## otherwise H-covered Si(001) with a (2×1) reconstruction, reaction PH3(g) → PH2* + H* (dissociative adsorption; PH2 goes to the Si atom and H to the Ge atom) at the two atoms of one dimer (bare Si and bare Ge), 2.36 nm² surface cell
ωB97M-V//r2SCAN+rVV10 with a CCSD(T) cluster correction results
remark: not checked against measurements
E<sub>ads</sub> of the unreacted molecule (negative = bound): -1.13 eV
energy of reaction, from isolated reactants to product: -2.17 eV

## Ir in place of one Si atom 1.5 Å below the Si-terminated CoSi2(111) surface
RPBE on rescaled rev-vdW-DF2 geometries results
remark: the same calculation in rev-vdW-DF2 missed its lab check on pure metals; the thin clean slab is slightly more stable with its upper planes slid
substitution energy of Ir for Si relative to bulk Ir and bulk Si: 0.54 eV
energy change on moving the impurity to this site from an equivalent site 6.1 Å below the surface: 0.26 eV

## 0.25 ML O(hcp)/Ru(0001)-(2×2), Cl atom (bonded to Hf, and to 2 Ru of the surface) of intact adsorbed HfCl4, surface coverage 0.99 nm⁻²
r2SCAN on r2SCAN+rVV10 geometries results
Bader atomic charge q(Cl) in the electronic ground state: -0.58 e
Bader charge on Cl in the core-hole state, including the charge of the hole: -0.02 e
Bader electron gain ΔN of the adsorbate in response to core ionization (overestimates the transferred charge): 0.55

## 4H-silicon carbide, hydrogen interstitial migration, path: the lowest for long-range travel within one plane, charge +1
DFT (PBEsol) results
remark: not checked against measurements
migration energy barrier: 0.45 eV

## (101) surface of α-cristobalite SiO<sub>2</sub> with a single-silanol density of 4.9 nm⁻², etch step (*O)SnF3 + HF(g) + H2O(g) → *OH + H2O(g) + SnF4(g) (HF breaking the last Sn-O back bond, with H2O as the proton's relay; once the site has reacted with 2 HF; Sn in place of the reacting Si atom; the site also has a dative bond to *OH), 1.63 nm² surface cell
r2SCAN+rVV10 results
remark: not checked against measurements; a lower adsorbed state, with the proton already passed, may exist; a proton is already shared or passed in the adsorbed state
energy of co-adsorption of both molecules prior to reaction (exothermic negative): -1.75 eV

## bare p(2x2) Si(100) slab with buckled Si–Si dimers, band of the skeletal bend at N bonded to two C and Si (mixed with the motion of the slab's own bonds; the higher in wavenumber of 2 such; one mode per cell) at the reacting site after the step Hf(NEtMe)4 → Hf(NEtMe)3* + NEtMe*, cell area 1.2 nm²
r2SCAN+rVV10 results
remark: the product may have lower forms; less sure, as it couples to atoms that were held
share of the assigned vibration in the band: 19 %

## N-doped amorphous Ga-Zn-O (one N_O, Ga:Zn = 2:1), on a host O site, original nearest neighbours Ga (1.85 Å), Ga (2.03 Å), Zn (2.12 Å) and Zn (2.15 Å)
r2SCAN meta-GGA results
remark: a learned potential made the glass; not checked against measurements, and a related check on crystals missed; a single hole may be bound too weakly; one site in one model; includes a lasting rearrangement of the glass
effective correlation energy U: -0.23 eV

## NdScO<sub>3</sub> perovskite, Pnma (No. 62), unstressed, pseudo-cubic axes ordered a ≤ b ≤ c
DFT (PBEsol) results
remark: not checked against measurements
average M–X–M angle between connected octahedra: 145.2 deg
maximum absolute deviation of the lattice angles α, β, γ from 90°: 2.3 deg

## gaseous Re(OH)4⁻, triplet, anion of: tetrahydroxorhenium
ωB97X-D3(BJ) results
remark: a ground state's spin is unsure
shortest Re–O bond length (central atom to ligand): 1.925 Å
longest Re(center)–O(ligand) distance: 2.010 Å
smallest ∠(O–Re–O): 85 deg
maximum O–Re–O valence angle: 180 deg

## gas-phase reaction InF2 → InF + F
a collision-limit estimate on CCSD(T)//PBE0-D3(BJ) results
remark: not checked against measurements
upper-limit estimate of log10(k<sub>∞</sub> / s⁻¹) at T = 200 °C: -10.5
upper-limit estimate of log10(k<sub>∞</sub> / s⁻¹) at T = 300 °C: -6.0
upper-limit estimate of log10(k<sub>∞</sub> / s⁻¹) at T = 400 °C: -2.8

## reaction Ti(CH3)(Cp)* → Ti(CH3)* + (Cp)* on Si-terminated C54-TiSi2(111)
harmonic transition-state theory on optB88-vdW//rev-vdW-DF2 results
remark: the same calculation in rev-vdW-DF2 missed its lab check on barriers
200 °C forward rate constant, log10(k/s⁻¹): 0.4
300 °C forward rate constant, log10(k/s⁻¹): 2.9
400 °C forward rate constant, log10(k/s⁻¹): 4.6

## amorphous Si<sub>3</sub>N<sub>4</sub> functionalized with NH<sub>2</sub> (4.3/nm²) and NH (4.3/nm²), etch step (*N)3Si(NH2) + HF(g) + H2O(g) → (*N)2SiF(NH2) + *NH + H2O(g) (HF breaking the Si-N back bond, with H2O as the proton's relay), reacting Si initially has N nearest neighbors at 1.73, 1.73, 1.79 and 1.79 Å and loses its bond to the one at 1.79 Å, 1.16 nm² cell
RPBE//r2SCAN+rVV10 results
remark: not checked against measurements; its edge-sharing tetrahedra may be unusually reactive; one patch of a glass that a learned potential made; one site of one small amorphous model; the surface is metastable, as it has a lower form
net energy change from isolated reactants to isolated products: 0.12 eV
reaction energy from separated reactants to adsorbed products: 0.00 eV

## cubic carbon in Fd-3m, shear plane (111), shear direction [1-10], remaining stresses zero
r2SCAN meta-GGA results
linear-elastic shear modulus: 525 GPa

## wurtzite AlN in P63mc, As on N's site, charge +3, spin 1/2, about C1 symmetry, nucleus: Al with 4 N at 1.86 to 1.91 Å, 4.97 Å from the atom with the most spin
HSE06 hybrid DFT results
remark: the isotropic part lacks core polarization
²⁷Al Fermi contact coupling A<sub>iso</sub>: 9.21 MHz
²⁷Al dipolar hyperfine coupling b (A<sub>∥</sub> = a<sub>iso</sub> + 2b): 2.06 MHz

## SiHN(CH<sub>3</sub>)<sub>2</sub>* → N(CH<sub>3</sub>)<sub>2</sub>* + SiH* on Ni/Si-terminated NiSi(111)
RPBE//rev-vdW-DF2 results
remark: not checked against measurements
ΔE of reaction with adsorbates at infinite separation: -0.66 eV

## non-crystalline In-Ga oxide of metal composition In:Ga = 3:1, O atom (bonded to 3 In at 2.06 to 2.11 Å) (the lower in coupling of 2 such), non-defective cell, melt-quench realization 2
r2SCAN meta-GGA results
remark: such values missed their lab check; a learned potential made the glass
¹⁷O quadrupolar coupling constant C_Q: 5.10 MHz
EFG asymmetry parameter η: 0.61

## clean TiN (100) facet, reaction [C5H7O2]* + Mo(MeCp)(CO)2(NO) → [C5H7O2]Mo(MeCp)(CO)(NO)* + CO (Mo(MeCp)(CO)2(NO) = dicarbonyl(methylcyclopentadienyl)(nitrosyl)molybdenum) at a full inhibitor layer of acetylacetone (enol) (bound by Hacac → C5H7O2* + ½ H2; 3.4 per nm²), less one molecule per cell,, 1.78 nm² supercell
r2SCAN+rVV10 results
remark: not checked against measurements; an unconfirmed saddle
ΔE<sub>TS</sub> (vs. separated reactants): 1.40 eV
surface reaction barrier starting from the adsorbed state: 1.99 eV

## the aqueous cleavage of the Si-N bond of Si(NH2)2F-NHSiH3 (a cluster model of silicon nitride) by water (helped by acetic acid), 3 further explicit waters, etchant at 1 mol/L, associative path
ωB97M-V/SMD//B3LYP-D4 results
remark: this method missed its lab check
free energy of the Si–N bond-breaking transition state TS4 relative to the isolated reactants at 25 °C: -8.5 kJ mol⁻¹
Gibbs free energy change from the separated reactants to the product complex at 25 °C: -80.0 kJ mol⁻¹

## hexagonal CaRh<sub>6</sub>As<sub>4</sub> in P-6m2, structure optimized with r2SCAN
r2SCAN + SOC + Boltzmann transport with a constant relaxation time results
remark: the same calculation in r2SCAN missed its lab check on Hall coefficients for a constant mean free path
ordinary Hall coefficient R<sub>0</sub> at 295 K in a weak field parallel to a (negative for electron-like carriers): -2.13 ×10⁻¹⁰ m³/C
295 K low-field ordinary Hall coefficient (B along c, electrons negative, holes positive): 1.52 ×10⁻¹⁰ m³/C
orientation-averaged normal Hall coefficient at 295 K (low field, negative for n-type conduction): -0.916 ×10⁻¹⁰ m³/C

## a-InGaZnO<sub>4</sub> (low density, 4.75 g/cc), O atom (bonded to 2 In and 1 Zn; 3.97 Å from the defect) at an O vacancy (charge 0; the missing O was bonded to 1 In, 1 Ga and 2 Zn; nearest metals Zn at 2.1 Å, Ga at 2.2 Å, In at 2.3 Å, Zn at 2.4 Å and Zn at 3.0 Å)
r2SCAN meta-GGA results
remark: not checked against measurements; a learned potential made the glass; with the core hole its sign may differ
O 1s BE shift (initial state only) vs. mean O BE of the defect-free film: -0.10 eV
initial-state O 1s core-level shift (CLS) from the same atom's binding energy in the pristine structure: 0.00 eV

## C<sub>2</sub>H<sub>2</sub> on Al-terminated Al<sub>3</sub>Ti(110)
rev-vdW-DF2 results
remark: this method missed its lab check
adsorption energy E<sub>ads</sub> (negative = bound): -2.27 eV
formation energy ΔE<sub>f</sub> with respect to gaseous CH<sub>4</sub> and H<sub>2</sub>: 2.23 eV

## strontium- and titanium-codoped wurtzite AlN, with 4.17% and 4.17% of cation sites occupied, respectively, fully relaxed, single Al<sub>44</sub>Sr<sub>2</sub>Ti<sub>2</sub>N<sub>48</sub> SQS
DFT (PBEsol) results
static dielectric tensor component ε<sub>11</sub> = ε<sub>22</sub> at constant strain (3 ∥ c): 9.05
c-axis static dielectric constant, strain-clamped: 11.46

## an isolated pair of neutral Ca and Zn atoms, lowest electronic state found, positive if the Zn end is positive
scalar-relativistic r2SCAN results
dipole moment with the atoms 1.8 Å apart: -7.60 D
dipole moment with the atoms 2 Å apart: -1.21 D
dipole moment with the atoms 2.2 Å apart: -1.48 D
dipole moment with the atoms 2.4 Å apart: -1.84 D
dipole moment with the atoms 2.6 Å apart: 1.02 D
dipole moment with the atoms 2.8 Å apart: 0.70 D

## bare Mo(110), reaction IMe → C5H7N2* + H* (by C-H scission; IMe = 1,3-dimethylimidazol-2-ylidene), 1.12 nm² cell, gas at 10 Pa
transition-state theory on optB88-vdW//r2SCAN+rVV10 results
remark: r2SCAN+rVV10 missed its lab check on sticking probabilities; assumes that the H is carried off
log10 of net reaction events per site per second at 150 °C, disregarding competing reactions: 2.7
log10 of net reaction events per site per second at 250 °C, disregarding competing reactions: 4.2
log10 of net reaction events per site per second at 350 °C, disregarding competing reactions: 4.3
log10 of net reaction events per site per second at 450 °C, disregarding competing reactions: 4.3